DFT results

Crystal  Space group  System  Theory  Remark  Result
CsAuClF₂(100)  C2/m  slab thickness = 9.4 Å  DFT-PBEsol  -  ionization potential 5.81 eV
Ga₂B₄As₃Sb₃  P3m1  neutral V_Ga defect (next to 4 As), vs. pure elements, 36 atoms/cell  SevenNet-l3i5 (machine-learned potential)  -  formation energy 0.95 eV
In₅N₂As₃  Cm  Si_N defect, sublattice concentration 1/6  r²SCAN+SOC  -  density of states within about 0.4 eV of the Fermi level 0.188 states/eV per atom
Ag₃Cu(100)  P4/nmm  slab thickness = 7.1 Å  DFT (LDA)  doubtful: it includes the strain energy of another functional's geometry  surface energy 1.69 J/m2
Sr₂HfTe₄  Pbam  -  DFT-r2SCAN  -  electron effective mass 0.46 m_e
Sc2Pd2Ag  P4/mbm  -  DFT-PBEsol  -  volume 17.9 Å³/atom
CaSb2F12  P-1  -  MS1  -  electron effective mass 0.93 m_e
HfMoSi₄(110)  P4/mmm  slab thickness = 6.8 Å  DFT-r2SCAN  -  surface energy 1.86 J/m2